Computed values

According to r2SCAN shifted to the HSE06 gap, the magnesium zirconium sulfide Mg2ZrS4 (space group #63) has a computed energy difference ΔE (absorption onset minus band gap) of 0.30 eV, a lowest photon energy with direct absorption coefficient α_dir ≥ 10 μm⁻¹ of 2.86 eV, an absorption coefficient at 589 nm from direct transitions of 4.1 per μm and a limiting efficiency of a 0.5-micrometre-thick solar cell based on the direct absorption spectrum of 23.6 %.
According to r2SCAN+U shifted to the HSE06 gap, V4O3F9 (space group P1) has a computed energy difference ΔE (absorption onset minus band gap) of 0.22 eV, a lowest photon energy with direct absorption coefficient α_dir ≥ 10 μm⁻¹ of 2.85 eV, an absorption coefficient at 589 nm from direct transitions of 0.00 per μm and a limiting efficiency of a 0.5-micrometre-thick solar cell based on the direct absorption spectrum of 10.0 %.